Calculated properties

## MoO₃(C₂O₄)(H₂O)²⁻ (aq), octahedral, singlet, ligand bound by 2 carboxyl O; ligand, in any protonation state: oxalate
B3LYP-D4/C-PCM with 12 explicit outer waters results
d_av(Mo–O_carboxyl): 2.189 angstrom
d_avg(Mo=O): 1.747 angstrom
⟨r(Mo–OH2)⟩: 2.382 angstrom
no. of H-bonds donated to outer H₂O: 2
n_HB accepted from outer-shell waters: 8

## MoO₃(C₂H₃O₂)₂(H₂O)²⁻ (aq), octahedral, singlet, ligand bound by 2 carboxyl O; ligand, in any protonation state: acetate
B3LYP-D4/C-PCM with 12 explicit outer waters results
d_av(Mo–O_carboxyl): 2.217 angstrom
d_avg(Mo=O): 1.747 angstrom
⟨r(Mo–OH2)⟩: 2.281 angstrom
no. of H-bonds donated to outer H₂O: 0.00
n_HB accepted from outer-shell waters: 10